Calculated properties

Mn6NiAl in Pm-3
functional: LDA+SOC
net magnetization: 1.79 Bohr magnetons per atom

MnSbS2Br in C2/m, -1% isotropic strain within the (001) plane
functional: PBEsol
net magnetization: 1.00 Bohr magnetons per atom

Mn3N2 in I4/mmm, +2% biaxial strain in the (001) plane
functional: LDA
remark: not the ground state
net magnetization: 1.23 Bohr magnetons per atom

MoAu4 in C2/m
functional: PBEsol
net magnetization: 0.00 Bohr magnetons per atom

La2CrRu3P4 in P-4m2
functional: MS1
net magnetization: 0.33 Bohr magnetons per atom

Fe3In in Fm-3m
functional: PBEsol+SOC
net magnetization: 1.68 Bohr magnetons per atom

Sc3CoPt2 in P4/mmm, -1.5% isotropic strain within the (001) plane
functional: r2SCAN+SOC
remark: doubtful
net magnetization: 0.15 Bohr magnetons per atom

epsilon-Co in P4132, biaxially strained by -3.6% in the (001) plane, cell otherwise fixed
functional: HISS
net magnetization: 1.83 Bohr magnetons per atom
experiment: unstrained Co (P63/mmc): saturation moment per atom = 1.715 μB (extrapolated to 0 K)